DFT results

## monoclinic Ni$_{8}$Cu$_{3}$(100) surface [C2/m, no. 12], d$_{slab}$ = 11.3 Å
DFT-PBEsol results
density of states within about 0.2 eV of the Fermi level: 1.522 states/eV per atom
spin polarisation near the Fermi level: -71.00 %
largest spin moment on one atom: 0.738 μB

## BaMgAu [P4/nmm], (101) surface, 11.9 Å film
HSEsol results
density of states within about 0.2 eV of the Fermi level: 0.684 states/eV per atom

## Ru4Ni [Immm], (110) surface, 8.6 Å film
DFT (LDA) results
density of states within about 0.2 eV of the Fermi level: 1.430 states/eV per atom

## monoclinic Hf$_{2}$Ti$_{3}$Ge$_{4}$(010) surface [P2$_{1}$/c, no. 14], d$_{slab}$ = 13.7 Å
r²SCAN+SOC results
density of states within about 0.2 eV of the Fermi level: 0.680 states/eV per atom

## tetragonal Nb$_{2}$Si(101) surface [I4/mcm, no. 140], d$_{slab}$ = 3.9 Å
DFT-r2SCAN results
density of states within about 0.2 eV of the Fermi level: 0.814 states/eV per atom

## trigonal BaLa$_{2}$Co(10$\bar{1}$0) surface [P$\bar{3}$m1, no. 164], d$_{slab}$ = 10.5 Å
DFT-r2SCAN results
density of states within about 0.2 eV of the Fermi level: 1.131 states/eV per atom

## hexagonal HfNiGe(10$\bar{1}$0) surface [P6$_{3}$mc, no. 186], d$_{slab}$ = 3.5 Å
BEEF-vdW results
density of states within about 0.2 eV of the Fermi level: 1.441 states/eV per atom

## rhombohedral VW$_{8}$Mo$_{4}$(10$\bar{1}$1) surface [R$\bar{3}$m, no. 166], d$_{slab}$ = 3.8 Å
DFT-r2SCAN results
density of states within about 0.2 eV of the Fermi level: 1.083 states/eV per atom

## hexagonal Sr$_{2}$PdCuAs$_{2}$ [P$\bar{6}$m2, no. 187]
DFT-HSE06 results
density of states within about 0.2 eV of the Fermi level: 0.170 states/eV per atom

## orthorhombic Zr$_{3}$RhN [Cmcm, no. 63]
DFT-HSE06 results
density of states within about 0.2 eV of the Fermi level: 0.344 states/eV per atom

## tetragonal Mn$_{2}$FeAl$_{3}$(110) surface [P4/mmm, no. 123], d$_{slab}$ = 4.0 Å
PBEsol+SOC results
density of states within about 0.2 eV of the Fermi level: 0.737 states/eV per atom
largest spin moment on one atom: 2.890 μB
largest orbital moment on one atom, in size: 0.047 μB

## tetragonal Ta$_{4}$Ru$_{5}$Zn [P4/mmm, no. 123]
DFT-HSE06 results
remark: doubtful
density of states within about 0.2 eV of the Fermi level: 0.609 states/eV per atom

## monoclinic Ta$_{3}$NbV [C2/m, no. 12]
DFT-PBEsol results
density of states within about 0.2 eV of the Fermi level: 1.422 states/eV per atom

## rhombohedral YNi$_{2}$In [R$\bar{3}$m, no. 166]
OFR2 results
density of states within about 0.2 eV of the Fermi level: 0.642 states/eV per atom
mean Fermi velocity: 4.752 10⁵ m/s

## NbRuCo, (11-20) film, about 8 Å thick
optPBE-vdW results
density of states within about 0.2 eV of the Fermi level: 0.795 states/eV per atom

## rhombohedral chromium gallium carbide (Cr$_{2}$GaC) [R$\bar{3}$m, no. 166], (11$\bar{2}$0) slab, d$_{slab}$ = 7.1 Å
DFT-PBEsol results
density of states within about 0.2 eV of the Fermi level: 0.932 states/eV per atom
spin polarisation near the Fermi level: 29.55 %

## tetragonal YZr$_{2}$N$_{3}$(001) surface [I4/mmm, no. 139], d$_{slab}$ = 20.9 Å
DFT (LDA) results
density of states within about 0.2 eV of the Fermi level: 0.237 states/eV per atom

## Sc6SiS5 [C2/m], (010) surface, 11.0 Å film
DFT-r2SCAN results
density of states within about 0.2 eV of the Fermi level: 0.544 states/eV per atom

## Pd2AuTe6 [P-31m]
DFT-PBEsol results
density of states within about 0.2 eV of the Fermi level: 0.522 states/eV per atom

## tetragonal PtNi$_{2}$Cu$_{5}$ [I4/mmm, no. 139]
BEEF-vdW results
density of states within about 0.2 eV of the Fermi level: 0.657 states/eV per atom

## tetragonal Mg$_{2}$LaZn$_{2}$(100) surface [I4/mmm, no. 139], d$_{slab}$ = 6.5 Å
DFT (LDA) results
density of states within about 0.2 eV of the Fermi level: 0.916 states/eV per atom

## Zr2O [P42/mnm]
vdW-DF3-opt2 results
density of states within about 0.2 eV of the Fermi level: 0.525 states/eV per atom

## Sc5Pd4Au [P4/mmm], (101) surface, 12.8 Å film
vdW-DF2 results
density of states within about 0.2 eV of the Fermi level: 0.797 states/eV per atom

## HfZr2N [Immm], (010) surface, 4.4 Å film
DFT (LDA) results
density of states within about 0.2 eV of the Fermi level: 0.584 states/eV per atom